Simulation summary

DFT (PBEsol) predicts that Cr<sub>4</sub>BC (space group Fdd2) has a volume per atom of 8.9 Å3/atom.
r²SCAN+rVV10 predicts that the (001) surface of V7Mo2 (space group C2/m) (8.5 Å film) has an electronic DOS in a window of about ±0.2 eV centered on the Fermi energy of 1.358 states/eV per atom.
PET-OMAD-S (machine-learned potential) predicts that Ag<sub>2</sub>HgSnSeSTe<sub>2</sub> (space group Cm) has a volume per atom of 29.1 Å3/atom.
PET-OMat-S (machine-learned potential) predicts that the Au<sub>Al</sub> defect in AlSb (space group F-43m) (1-in-27 replacement) has an energy of substitution of 1.07 eV.